1. HgSe in Pmmn, orthorhombic: PBEsol lattice constant a 4.338 Å, lattice constant b 13.58 Å, lattice constant c 6.414 Å, density 7.372 g/cm³, mean distance to the nearest neighbour 2.624 Å, shortest distance between two atoms 2.606 Å [observed: HgSe (zincblende, F-43m): density = 8.24 g/cm³]
2. K2NaTlI4 in P2/m, monoclinic, neutral V_I (next to 3 K, 2 Na and 1 Tl), 32-atom cell: r2SCAN+D3(BJ)-ATM net spin moment of the cell 1 μB, largest spin moment on one atom 0.247 μB